DFT results

Formula, Case, Functional, Remark, Result
elementary step BHOH* + * → BH* + OH* on Mo(111), -, harmonic transition-state theory on RPBE//rev-vdW-DF2, -, "log10 of the forward rate constant in s⁻¹ (200 °C) 7.8; log10 of the forward rate constant in s⁻¹ (300 °C) 8.8; log10 of the forward rate constant in s⁻¹ (400 °C) 9.5; log10 of the backward rate constant in s⁻¹ (300 °C, per site at unit coverages) 5.8"
reaction cyclo[CH2CH2CH2CH2CH2CH2]* → cyclo[CH2CH2CH2CH2CH2CH]* + H* on Mo/N-terminated β-Mo2N(001), -, harmonic transition-state theory on optB88-vdW//rev-vdW-DF2, the same calculation in rev-vdW-DF2 missed its lab check on barriers, "log10 of the forward rate constant in s⁻¹ (200 °C) 4.9; log10 of the forward rate constant in s⁻¹ (300 °C) 6.1; log10 of the forward rate constant in s⁻¹ (400 °C) 7.0; log10 of the backward rate constant in s⁻¹ (300 °C, per site at unit coverages) 5.3; log10 of the reaction probability per collision from the gas (300 °C) -2.4"
the reaction CHNH* → HCN* + H* on Al-terminated γ-TiAl(110), -, harmonic transition-state theory on optB88-vdW//rev-vdW-DF2, the same calculation in rev-vdW-DF2 missed its lab check on barriers, "log10 of the forward rate constant in s⁻¹ (200 °C) 9.8; log10 of the forward rate constant in s⁻¹ (300 °C) 10.4; log10 of the forward rate constant in s⁻¹ (400 °C) 10.9; log10 of the backward rate constant in s⁻¹ (300 °C, per site at unit coverages) 1.7"
the reaction Ru(dmbd)(CO)* → Ru(CO)* + dmbd* on Ru(10-15), "dmbd: 2,3-dimethylbutadiene", harmonic transition-state theory on r2SCAN+rVV10//rev-vdW-DF2, "the same calculation in rev-vdW-DF2 missed its lab check on barriers; the saddle has no imaginary mode on a rigid slab; the barrier may be too low, as DFT didn't follow the whole path", "log10 of the forward rate constant in s⁻¹ (200 °C) 8.3; log10 of the forward rate constant in s⁻¹ (300 °C) 9.1; log10 of the forward rate constant in s⁻¹ (400 °C) 9.7; log10 of the backward rate constant in s⁻¹ (300 °C, per site at unit coverages) 6.4"
decomposition of chemisorbed or physisorbed CH2CHCH to surface-bound CHCHCH and H on Al/Ni-terminated NiAl(110), -, harmonic transition-state theory on optB88-vdW//rev-vdW-DF2, the same calculation in rev-vdW-DF2 missed its lab check on barriers, "log10 of the forward rate constant in s⁻¹ (200 °C) 7.1; log10 of the forward rate constant in s⁻¹ (300 °C) 8.2; log10 of the forward rate constant in s⁻¹ (400 °C) 9.0; log10 of the backward rate constant in s⁻¹ (300 °C, per site at unit coverages) 7.8"
dissociation of adsorbed CH3CH2C into adsorbed CH3CHC and H on Rh(111), -, harmonic transition-state theory on rev-vdW-DF2, this method missed its lab check on barriers, "log10 of the forward rate constant in s⁻¹ (200 °C) 6.1; log10 of the forward rate constant in s⁻¹ (300 °C) 7.3; log10 of the forward rate constant in s⁻¹ (400 °C) 8.1; log10 of the backward rate constant in s⁻¹ (300 °C, per site at unit coverages) 7.3"
dissociation of adsorbed Si2H6 into adsorbed SiH3SiH2 and an adsorbed H atom on Ni-terminated δ-Ni2Si(100) (axes b < a < c), -, harmonic transition-state theory on rev-vdW-DF2, this method missed its lab check on barriers; it probably has a faster way to split, log10 of the forward rate constant in s⁻¹ (200 °C) 13.0; log10 of the forward rate constant in s⁻¹ (300 °C) 13.1; log10 of the forward rate constant in s⁻¹ (400 °C) 13.1; log10 of the reaction probability per collision from the gas (300 °C) 0.0
NbI4* → NbI3* + I* on the Si-terminated NbSi2(10-12) surface, -, harmonic transition-state theory on RPBE//rev-vdW-DF2, the surface itself rearranges, "log10 of the forward rate constant in s⁻¹ (200 °C) 10.4; log10 of the forward rate constant in s⁻¹ (300 °C) 10.8; log10 of the forward rate constant in s⁻¹ (400 °C) 11.1; log10 of the backward rate constant in s⁻¹ (300 °C, per site at unit coverages) 5.1"
the reaction CH2CHC(O)CHCCHC* → CHCHC(O)CHCCHC* + H* on Ni(111), -, harmonic transition-state theory on optB88-vdW//rev-vdW-DF2, the same calculation in rev-vdW-DF2 missed its lab check on barriers, "log10 of the forward rate constant in s⁻¹ (200 °C) 4.0; log10 of the forward rate constant in s⁻¹ (300 °C) 5.6; log10 of the forward rate constant in s⁻¹ (400 °C) 6.7; log10 of the backward rate constant in s⁻¹ (300 °C, per site at unit coverages) 6.5"
CH2NH2 dissociation into CH2 and NH2 on the Si-terminated (011) surface of PtSi (lattice axes b < a < c), -, harmonic transition-state theory on RPBE//rev-vdW-DF2, -, "log10 of the forward rate constant in s⁻¹ (200 °C) 6.6; log10 of the forward rate constant in s⁻¹ (300 °C) 7.8; log10 of the forward rate constant in s⁻¹ (400 °C) 8.7; log10 of the backward rate constant in s⁻¹ (300 °C, per site at unit coverages) 2.4"
surface reaction SiClN(CH3)2_ads → SiN(CH3)2_ads + Cl_ads on tetragonal MoSi2(110) terminated by both Mo and Si atoms, -, harmonic transition-state theory on rev-vdW-DF2, this method missed its lab check on barriers, "log10 of the forward rate constant in s⁻¹ (200 °C) 10.2; log10 of the forward rate constant in s⁻¹ (300 °C) 10.9; log10 of the forward rate constant in s⁻¹ (400 °C) 11.4; log10 of the backward rate constant in s⁻¹ (300 °C, per site at unit coverages) 10.0"
Ta(NH)F4*-to-Ta(HF)NF3* step on an ε-TaN(10-11) slab terminated by N atoms, -, harmonic transition-state theory on r2SCAN+rVV10//rev-vdW-DF2, the same calculation in rev-vdW-DF2 missed its lab check on barriers, log10 of the forward rate constant in s⁻¹ (200 °C) -4.4; log10 of the forward rate constant in s⁻¹ (300 °C) -1.2; log10 of the forward rate constant in s⁻¹ (400 °C) 1.1; log10 of the backward rate constant in s⁻¹ (300 °C) 8.6
dissociation of SiHN(C(CH3)(NCH3))(CH3)* into Me-amd* and SiH* on Co/Si-terminated CoSi(100), "Me-amd: N,N'-dimethylacetamidinate", harmonic transition-state theory on r2SCAN+rVV10//rev-vdW-DF2, the same calculation in rev-vdW-DF2 missed its lab check on barriers; the slab's lower magnetic state isn't used, "log10 of the forward rate constant in s⁻¹ (200 °C) 12.1; log10 of the forward rate constant in s⁻¹ (300 °C) 12.2; log10 of the forward rate constant in s⁻¹ (400 °C) 12.3; log10 of the backward rate constant in s⁻¹ (300 °C, per site at unit coverages) 9.2"
the reaction Al(N(CH3)2)(CH3)2* → Al(CH3)2* + N(CH3)2* on Al-terminated Al3Ti(110), -, harmonic transition-state theory on optB88-vdW//rev-vdW-DF2, "the same calculation in rev-vdW-DF2 missed its lab check on barriers; only an estimate, as no saddle converged; further bonds break past the saddle", "log10 of the forward rate constant in s⁻¹ (200 °C) 6.4; log10 of the forward rate constant in s⁻¹ (300 °C) 7.7; log10 of the forward rate constant in s⁻¹ (400 °C) 8.6; log10 of the backward rate constant in s⁻¹ (300 °C, per site at unit coverages) 6.7; log10 of the reaction probability per collision from the gas (300 °C) 0.0"
reaction chain-C6* → CCCC* + C2* on Al-terminated θ-CuAl2(001), chain-C6: a chain of bare carbon atoms, harmonic transition-state theory on rev-vdW-DF2, this method missed its lab check on barriers; the surface itself rearranges, "log10 of the forward rate constant in s⁻¹ (200 °C) -2.7; log10 of the forward rate constant in s⁻¹ (300 °C) 0.0; log10 of the forward rate constant in s⁻¹ (400 °C) 1.9; log10 of the backward rate constant in s⁻¹ (300 °C, per site at unit coverages) 2.8"
Mo(OH)Cl4* + H* -> MoCl4* + H2O* step on the Si-terminated Mo3Si(110) slab, -, harmonic transition-state theory on optB88-vdW//rev-vdW-DF2, "the same calculation in rev-vdW-DF2 missed its lab check on barriers; only an estimate, as no saddle converged; further bonds break past the saddle", "log10 of the forward rate constant in s⁻¹ (200 °C, per site at unit coverages) 1.5; log10 of the forward rate constant in s⁻¹ (300 °C, per site at unit coverages) 3.7; log10 of the forward rate constant in s⁻¹ (400 °C, per site at unit coverages) 5.2; log10 of the backward rate constant in s⁻¹ (300 °C, per site at unit coverages) 4.2"
reaction SiH3Cl* → SiH2Cl* + H* on Si-terminated CoSi2(111) precovered with 5.4 SiCl per nm², 1.12 nm² of surface per periodic cell, harmonic transition-state theory on r2SCAN+rVV10//rev-vdW-DF2, the same calculation in rev-vdW-DF2 missed its lab check on clean surfaces' barriers; DFT didn't follow the whole path, "log10 of the forward rate constant in s⁻¹ (200 °C) 5.2; log10 of the forward rate constant in s⁻¹ (300 °C) 6.3; log10 of the forward rate constant in s⁻¹ (400 °C) 7.0; log10 of the backward rate constant in s⁻¹ (300 °C, per site at unit coverages) -0.4"
elementary step SiF(CH3)2* + * → SiFCH3* + CH3* on Ir(111), -, harmonic transition-state theory on optB88-vdW//rev-vdW-DF2, the same calculation in rev-vdW-DF2 missed its lab check on barriers, "log10 of the forward rate constant in s⁻¹ (200 °C) 7.9; log10 of the forward rate constant in s⁻¹ (300 °C) 8.6; log10 of the forward rate constant in s⁻¹ (400 °C) 9.1; log10 of the backward rate constant in s⁻¹ (300 °C, per site at unit coverages) 4.7"
reaction TiCpN* → TiN* + (Cp)* on N/Ti-terminated TiN(100), -, harmonic transition-state theory on r2SCAN+rVV10//rev-vdW-DF2, the same calculation in rev-vdW-DF2 missed its lab check on barriers, "log10 of the forward rate constant in s⁻¹ (200 °C) -5.0; log10 of the forward rate constant in s⁻¹ (300 °C) -1.8; log10 of the forward rate constant in s⁻¹ (400 °C) 0.4; log10 of the backward rate constant in s⁻¹ (300 °C, per site at unit coverages) 12.2"
formation of surface-bound Al(CH3)2 and acac fragments from Al(acac)(CH3)2 adsorbed on the Al/Rh-terminated (110) facet of RhAl, acac: acetylacetonate, harmonic transition-state theory on r2SCAN+rVV10//rev-vdW-DF2, "the same calculation in rev-vdW-DF2 missed its lab check on barriers; only an estimate, as no saddle converged", "log10 of the forward rate constant in s⁻¹ (200 °C) 1.3; log10 of the forward rate constant in s⁻¹ (300 °C) 3.8; log10 of the forward rate constant in s⁻¹ (400 °C) 5.6; log10 of the backward rate constant in s⁻¹ (300 °C, per site at unit coverages) 8.8; log10 of the reaction probability per collision from the gas (300 °C) -1.3"
the reaction CH4* → CH3* + H* on Si-terminated NiSi2(111), -, harmonic transition-state theory on r2SCAN+rVV10//rev-vdW-DF2, the same calculation in rev-vdW-DF2 missed its lab check on barriers, "log10 of the forward rate constant in s⁻¹ (200 °C) -5.1; log10 of the forward rate constant in s⁻¹ (300 °C) -2.4; log10 of the forward rate constant in s⁻¹ (400 °C) -0.5; log10 of the backward rate constant in s⁻¹ (300 °C, per site at unit coverages) -5.6; log10 of the reaction probability per collision from the gas (300 °C) -13.7"
elementary step CHOH* → CH* + OH* over the Si termination of C49-TiSi2(021) indexed with a < c < b, -, harmonic transition-state theory on RPBE//rev-vdW-DF2, -, "log10 of the forward rate constant in s⁻¹ (200 °C) 6.8; log10 of the forward rate constant in s⁻¹ (300 °C) 7.9; log10 of the forward rate constant in s⁻¹ (400 °C) 8.7; log10 of the backward rate constant in s⁻¹ (300 °C, per site at unit coverages) -11.6"
scission of surface-bound COOH into surface-bound CO and OH on the Al/Sc termination of Al3Sc(111), -, harmonic transition-state theory on r2SCAN+rVV10//rev-vdW-DF2, the same calculation in rev-vdW-DF2 missed its lab check on barriers, "log10 of the forward rate constant in s⁻¹ (200 °C) 8.0; log10 of the forward rate constant in s⁻¹ (300 °C) 9.2; log10 of the forward rate constant in s⁻¹ (400 °C) 10.0; log10 of the backward rate constant in s⁻¹ (300 °C, per site at unit coverages) -1.8"
elementary step *HCHO → *CH2 + *O over Sc/Si-terminated ScSi(010) (lattice parameters ordered c < a < b), -, harmonic transition-state theory on r2SCAN+rVV10//rev-vdW-DF2, the same calculation in rev-vdW-DF2 missed its lab check on barriers, log10 of the forward rate constant in s⁻¹ (200 °C) -0.2; log10 of the forward rate constant in s⁻¹ (300 °C) 2.2; log10 of the forward rate constant in s⁻¹ (400 °C) 3.8; log10 of the reaction probability per collision from the gas (300 °C) 0.0